Crystal; Space group; System; Theory; Remark; Result
the Mo2N (fcc metal with ordered N in half of its octahedral holes)(001) / bcc Mo(110) junction; -; listed from the bottom up, matched at 3:8 surface cells, strained by up to 2.4%, each crystal's close-packed rows turned from the last one's by 8°; RPBE; "the same calculation in r2SCAN missed its lab check; an idealized interface"; interfacial work of adhesion between the Mo2N underlayer and the Mo overlayer 3.05 J/m2
alpha-quartz SiO2; -; C replacing Si (C_Si), charge 0, atom: O with 1 C at 1.40 Å and 1 Si at 1.64 Å, 1.4 Å from the defect; DFT (r2SCAN); -; "O Bader charge q (ground state) -1.39 e; change in O Bader charge relative to the perfect crystal 0.23 e"
amorphous indium gallium oxide (1:1 In:Ga) with one O replaced by F; -; at an O site originally bonded to Ga at 1.84 Å, Ga at 1.85 Å, In at 2.18 Å; hybrid DFT (HSE06); "a learned potential made the glass; not checked against measurements; one site in one model"; trap depth E_c − E_t (+/−) -0.91 eV
Ru(0001), with a full layer of H in fcc hollows; -; reaction HfCp(NMe2)3 → Hf(C5H5)(NMe2)2* + NMe2* (HfCp(NMe2)3 = (cyclopentadienyl)tris(dimethylamido)hafnium), 1.01 nm² cell; rev-vdW-DF2//r2SCAN+rVV10; "r2SCAN+rVV10 missed its lab check on barriers; a lower path may exist; crowded by its periodic images"; E_TS relative to the separated reactants 1.21 eV
freestanding (001) film of orthorhombic TiO2 (brookite, space group Pbca) with a thickness of 6 cation layers; -; indexed on a 9.2 × 5.4 × 5.1 Å cell, with 7 H2O taken up on each face per 50 Å² cell; r2SCAN+rVV10; "not checked against measurements; these methods wrongly put other TiO2 phases below rutile"; "0 K formation energy E_f relative to bulk rutile (P42/mnm) and H2O(g) -267.6 meV per cation; ΔE_bulk of the parent crystal vs. rutile (P42/mnm) -15.8 meV per cation"
amorphous InGaZnO4 (a-InGaZnO4); -; "O atom (neighbours Ga at 1.83 Å (which has 4 O), Ga at 1.85 Å (3 O), Zn at 2.09 Å (5 O); 3.67 Å from the defect) at an O vacancy (charge +1; the missing O was bonded to 1 In and 3 Ga; nearest metals Ga at 2.0 Å, Ga at 2.3 Å, Ga at 2.4 Å, In at 2.5 Å and Ga at 3.7 Å)"; DFT (r2SCAN); "a learned potential made the glass; it may ionize in a larger cell; this form is never the stable one in HSE06"; "local s spin magnetization inside the PAW sphere 0.006 electrons; atomic p spin population (PAW sphere) 0.041 electrons"
β-Ga2O3; -; C replacing O (C_O), on the O site with 3 Ga neighbours at a mean 1.91 Å, net spin 0 μB at charge +4 and 1 μB at charge +3, in a metastable form at charge +4; DFT (r2SCAN); "it has rearranged away from the named sites; one charge is never the lowest (negative U); an unsure charge correction; the host also self-traps holes; from an extrapolated curve; such barriers missed their lab check, and real ones can be far lower"; Marcus barrier height for hole trapping at the defect with charge +3 0.00 eV
aqueous-phase ligand substitution step [Cu(H2O)6]²⁺ + C6H5N3 ⇄ [Cu(C6H5N3)(H2O)5]²⁺ + H2O; -; ligand, in any protonation state: benzotriazole; r2SCAN-D4/SMD//B3LYP-D4 with no outer waters; "the same calculation in ωB97M-V/SMD missed its lab check; the method's mean absolute error on like measurements is 8.8 log units; a structure keeps a stray imaginary mode"; log K for binding at 25 °C 3.4
gaseous InCl(NH3)⁺; -; doublet, cation of: amminechloroindium; ωB97X-D3(BJ); -; "charge on the In atom from Hirshfeld population analysis (HPA) 0.77 e; charge on the Cl atom from Hirshfeld population analysis (HPA) -0.15 e; Hirshfeld charge on the NH3 ligand 0.38 e; unpaired spin population on indium from Hirshfeld analysis 0.72; unpaired spin population on chlorine from Hirshfeld analysis 0.18; integrated Hirshfeld spin density on the NH₃ ligand 0.10"
isolated neutral Sb–Ba atom pair; -; lowest electronic state found, classical scattering by the repulsive part of the potential, by centre-of-mass energy; scalar-relativistic PBE0; not checked against measurements; "MTCS at 100 eV 6.32 Å²; MTCS at 300 eV 3.90 Å²; MTCS at 1000 eV 2.15 Å²; MTCS at 3000 eV 1.14 Å²"
dissociative (e,2e) ionization of gas-phase W(OH) to W⁺ and neutral OH; -; -; B2GP-PLYP-D3(BJ)//ωB97X-D3(BJ); "not checked against measurements; a ground state's spin is unsure"; thermodynamic threshold (T = 0 K) 12.16 eV
zinc-blende GaAs; F-43m; N on As's site next to Si on As's site, charge -1, atom: Si with 4 Ga at 2.37 to 2.42 Å, part of the defect; HSE06 ΔSCF on r2SCAN geometries; "such values missed their lab check; one k-point can split like atoms by about 0.3 eV; the frozen core may make Si's shifts 10 to 20% too large"; Si 2p core-level shift with respect to Si_Ga in the +1 charge state -2.98 eV
interface-adjacent H interstitial in the Al2O3/GaN(0001) heterostructure; -; 0.6 Å into the amorphous Al2O3 from interface 1, the Ga face, (0001), of GaN against Al2O3, bonded to 1 O at charge +1, bonded to 1 Al at charge -1; hybrid DFT (HSE06); "one site in one model; its depth differs with its charge; this method missed its lab check"; disproportionation energy U_eff for 2 D^q → D^(q+1) + D^(q−1), q = 0 -3.80 eV
gaseous SiHEt; -; name: ethylhydridosilicon; ωB97M-V//ωB97X-D3(BJ); -; adiabatic electron affinity 0.67 eV
initially clean Si(100)-p(2×2) (asymmetric dimers) with 3.4 HF/nm² added; -; recoil ejection of SiF from the surface, kick along the outward normal to the group SiF as a whole, which has 3 Si-Si bonds to the surface and whose Si lies 1.51 Å below the highest atom, 1.18 nm² cell at 0 K, one trajectory after a recoil of 8.667 eV; r2SCAN molecular dynamics; -; "magnetization integrated over the atomic spheres of the SiF at 8.8 fs 0.00 Bohr magnetons; magnetization integrated over the atomic spheres of the SiF at 19.3 fs 0.00 Bohr magnetons; magnetization integrated over the atomic spheres of the SiF at 29.8 fs 0.00 Bohr magnetons; magnetization integrated over the atomic spheres of the SiF at 44.8 fs 0.00 Bohr magnetons; magnetization integrated over the atomic spheres of the SiF at 61.3 fs 0.00 Bohr magnetons; magnetization integrated over the atomic spheres of the SiF at 79.3 fs 0.00 Bohr magnetons"
gaseous ZnEt(NHMe); -; name: ethyl(methylamido)zinc; PBE0-D3(BJ)//ωB97X-D3(BJ); "not checked against measurements; the ion is at best metastable"; "adiabatic electron affinity -0.31 eV; first VDE of the corresponding monoanion 0.45 eV"
intermediate in the aqueous cleavage of the Si-N bond of Si(OH)3-NHSiH3 (a cluster model of silicon nitride) by H2PO4⁻; -; "3 further explicit waters, etchant at 1 mol/L, associative path; at this point: adduct"; B3LYP-D4/C-PCM; -; Si-N bond distance (bond to the leaving group) 2.017 Å
B1 MgO; -; Ca replacing Mg (Ca_Mg), neutral, 1e20 defects/cm³; r2SCAN + T-matrix and Boltzmann transport; this method missed its lab check; "lattice thermal conductivity κ_L at 200 K 74.2 W/m·K; lattice thermal conductivity κ_L at 400 K 35.0 W/m·K; lattice thermal conductivity κ_L at 600 K 22.4 W/m·K"
gas-phase ion-pair formation e⁻ + B(OiPr) → B⁻ + OiPr⁺ (rearranged) + e⁻; -; -; B2GP-PLYP-D3(BJ)//ωB97X-D3(BJ); not checked against measurements; thermodynamic threshold (T = 0 K) 11.69 eV
amorphous HfO2 with 6.7 OH per nm²; -; "O atom (bonded to C and Hf; accepting an H bond from O) of intact adsorbed Hf(OMe)4, coverage 0.84 per nm²"; r2SCAN ΔSCF on r2SCAN+rVV10 geometries; "not checked against measurements; one small patch, and a learned potential made the glass"; "O 1s BE shift (ref. O bound to C and Hf in Hf(OMe)4 vapor) -0.96 eV; initial-state part of the O 1s shift (relative to O bonded to C and Hf in gaseous Hf(OMe)4) 0.26 eV; final-state (screening) part of the O 1s shift (relative to O bonded to C and Hf in gaseous Hf(OMe)4) -1.22 eV"
gas-phase dissociative ionization e⁻ + Nb(NMe2)3 → Nb(NMe2)2 + NMe2⁺ + 2 e⁻; -; -; r2SCAN-D4//ωB97X-D3(BJ); "not checked against measurements; a ground state's spin is unsure; the ion is taken intact, though it has a lower isomer"; thermodynamic threshold (T = 0 K) 11.78 eV
gas-phase dissociative electron attachment e⁻ + ReO2(OMe) → ReO2 + OCH3⁻; -; -; CCSD(T)//ωB97X-D3(BJ); "not checked against measurements; some of this molecule's thresholds have a large triples correction"; thermodynamic threshold (T = 0 K) 3.34 eV
bare W(110); -; "reaction Mo(NtBu)2(NMe2)2 → Mo(NtBu)(NMe2)2* + NtBu* (Mo(NtBu)2(NMe2)2 = bis(tert-butylimido)bis(dimethylamido)molybdenum) at a full inhibitor layer of acetic acid (bound by AcOH → C2H3O2* + ½ H2; 7.4 per nm²), 1.48 nm² cell, gas at 10 Pa"; transition-state theory on optB88-vdW//r2SCAN+rVV10; "not checked against measurements; a surface atom is drawn up, over an unknown barrier; from a constrained structure, not a true saddle; with estimated vibrations"; log10 of the first-order rate constant for reaction of the adsorbed species, in s⁻¹, at 250 °C -67.2
orthorhombic tantalum cobalt boride (TaCoB2); Pnma; r2SCAN structure, axes b < a < c; DFT (r2SCAN); -; ballistic-limit conductance per cross-sectional area, current crossing the (111) plane 0.259 ×10¹⁵ S/m²